DFT results

Calculations on HfZrPdPtSi2 in Pmc21 with PBEsol yield a maximum first-shell bond length around palladium of 3.084 angstrom.

With rev-vdW-DF2, we obtain for PtPdSe₂S₂ in No. 4 (uniaxially strained by -1.5% along [100]) a maximum first-shell bond length around palladium of 2.457 angstrom and a mean lateral strain ε_lat of 0.706 %.

Calculations on PdNi₃Ge₄ in No. 6 (uniaxially strained by -0.75% along [001]) with PBEsol yield a maximum first-shell bond length around palladium of 2.826 angstrom and a mean lateral strain ε_lat of 0.255 %.

With PBEsol, we obtain for Pd3Nb2Se8 in Pbam a maximum first-shell bond length around palladium of 2.555 angstrom.

Calculations on IrPt₂PdSi₄ in No. 6 (uniaxially strained by -1.5% along [010]) with PBEsol yield a maximum first-shell bond length around palladium of 2.908 angstrom and a mean lateral strain ε_lat of 0.569 %.

With PBE, we obtain for PdAg5Sn2 in Pmm2 a maximum first-shell bond length around palladium of 3.031 angstrom.

With PBE, we obtain for RuPdGe₂ in No. 4 (+1.2% equibiaxial strain in (001)) a maximum first-shell bond length around palladium of 3.079 angstrom and a strain along the (001) plane normal of -1.563 %.

With r2SCAN, we obtain for Ti₂TaPd₃Ge₃ in No. 38 (-1.5% equibiaxial strain in (100)) a maximum first-shell bond length around palladium of 3.048 angstrom and a strain along the (100) plane normal of 1.617 %.

With PBE, we obtain for MnP-type palladium monosilicide in No. 62 (-1.5% equibiaxial strain in (001)) a maximum first-shell bond length around palladium of 2.933 angstrom and a strain along the (001) plane normal of 1.548 %.

Calculations on Co₅Pd₃ in No. 6 (-0.5% equibiaxial strain in (100)) with PBEsol yield a maximum first-shell bond length around palladium of 2.780 angstrom and a strain along the (100) plane normal of 0.434 %.

Calculations on Co₄Pd₃Ni in No. 38 (-3% equibiaxial strain in (001)) with PBEsol yield a maximum first-shell bond length around palladium of 2.904 angstrom and a strain along the (001) plane normal of 3.416 %.

Calculations on PdAuSn₈ in No. 21 (uniaxially strained by +3% along [010]) with LDA yield a maximum first-shell bond length around palladium of 2.774 angstrom and a mean lateral strain ε_lat of -0.967 %.

With LDA, we obtain for CoPd₃Ni₂ in No. 12 (uniaxially strained by -1.5% along [001]) a maximum first-shell bond length around palladium of 2.646 angstrom and a mean lateral strain ε_lat of 0.493 %.

With LDA, we obtain for RuPdZn₂ in No. 25 (-0.5% equibiaxial strain in (010)) a maximum first-shell bond length around palladium of 2.759 angstrom and a strain along the (010) plane normal of 0.462 %.

With PBEsol, we obtain for palladium diantimonide in No. 15 (-1.2% equibiaxial strain in (001)) a maximum first-shell bond length around palladium of 2.586 angstrom and a strain along the (001) plane normal of 1.364 %.

Calculations on Rb4Pd3Ni3S8 in C2 (+1% biaxial strain in the (001) plane) with r2SCAN yield a maximum first-shell bond length around palladium of 2.366 angstrom and a strain along the (001) plane normal of -0.721 %.

Calculations on ordered PdSe₁.₅S₀.₅ in No. 4 (+2% equibiaxial strain in (001)) with rev-vdW-DF2 yield a maximum first-shell bond length around palladium of 2.533 angstrom and a strain along the (001) plane normal of -5.022 %.

Calculations on PtPdAuIn in No. 25 (+1% equibiaxial strain in (001)) with PBE yield a maximum first-shell bond length around palladium of 3.063 angstrom and a strain along the (001) plane normal of -1.038 %.

Calculations on Pt₂PdNiSi₄ in No. 6 (+1.5% equibiaxial strain in (001)) with PBEsol yield a maximum first-shell bond length around palladium of 2.857 angstrom and a strain along the (001) plane normal of -1.483 %.

With PBE, we obtain for Pd₄Au₃Ag in No. 12 (+1.5% equibiaxial strain in (100)) a maximum first-shell bond length around palladium of 2.900 angstrom and a strain along the (100) plane normal of -1.884 %.

With PBEsol, we obtain for ordered Pd₂Ge₀.₅Si₀.₅ in No. 12 (-1.2% equibiaxial strain in (001)) a maximum first-shell bond length around palladium of 3.105 angstrom and a strain along the (001) plane normal of 1.447 %.

Calculations on PtPdGeSi in No. 31 with PBEsol yield a maximum first-shell bond length around palladium of 3.069 angstrom.

Calculations on Pd₃Nb₂S₈ in No. 55 (-0.75% equibiaxial strain in (001)) with PBE yield a maximum first-shell bond length around palladium of 2.530 angstrom and a strain along the (001) plane normal of 0.115 %.

Calculations on PdSeS in No. 29 (uniaxially strained by -3% along [010]) with rev-vdW-DF2 yield a maximum first-shell bond length around palladium of 2.486 angstrom and a mean lateral strain ε_lat of 0.536 %.